## m-hafnium dioxide, Ca_Hf–W_Hf center, charge -1, spin 1/2, about C1 symmetry, nucleus: O with 1 W at 1.90 Å, 1 Hf at 2.07 Å and 1 Ca at 2.38 Å, 1.9 Å from the atom with the most spin
DD-PBE0 on HSE06 geometries results
isotropic ¹⁷O hyperfine constant A_iso: 0.70 MHz
¹⁷O anisotropic HFCC A_aniso (A∥ = A_iso + 2A_aniso): -9.51 MHz
Voronoi spin population of the atom: 0.057 electrons

## monoclinic zirconium oxide (P2_1/c), Hf_Zr–Ti_Zr center, charge -2, spin 1, about C1 symmetry, nucleus: O with 3 Zr at 2.11 to 2.20 Å and 1 Ti at 2.26 Å, 2.26 Å from the atom with the most spin
PBEsol on HSE06 geometries results
isotropic ¹⁷O hyperfine constant A_iso: 2.39 MHz
¹⁷O anisotropic HFCC A_aniso (A∥ = A_iso + 2A_aniso): -1.15 MHz
quadrupolar coupling constant χ of oxygen-17: -0.53 MHz
Voronoi spin population of the atom: 0.039 electrons

## corundum (aluminium oxide), Co_Al, charge +1, spin 1/2, about C3 symmetry, nucleus: O with 4 Al at 1.83 to 1.98 Å, 3.79 Å from the atom with the most spin, mean of 3 alike
PBEsol on HSE06 geometries results
isotropic ¹⁷O hyperfine constant A_iso: -0.58 MHz
¹⁷O anisotropic HFCC A_aniso (A∥ = A_iso + 2A_aniso): -0.52 MHz
quadrupolar coupling constant χ of oxygen-17: 2.17 MHz
Voronoi spin population of the atom: 0.002 electrons